{"formula": "the reaction PhEt* → cyclo[C(CH2CH2)CHCHCHCHCH]* + H* on Ru(10-15)", "case": "PhEt: ethylbenzene", "xc": "rev-vdW-DF2", "remark": "this method missed its lab check", "E_TS − E_IS, with the adsorbed reactant as initial state [eV]": 0.38, "E_TS − E(gas-phase reactant) [eV]": -2.32}
{"formula": "MoCl2* → MoCl* + Cl* on Mo(110) already carrying 7.1 × 10¹⁴ N adatoms/cm²", "case": "1.12 nm² of surface per periodic cell", "xc": "rev-vdW-DF2", "remark": "this method missed its lab check on clean surfaces' barriers; the layer rearranges into a higher form than its reference, and a lower one may exist; the saddle has no imaginary mode on a rigid slab", "E_TS − E_IS, with the adsorbed reactant as initial state [eV]": 0.01, "reverse activation barrier from the separately adsorbed products [eV]": 0.25}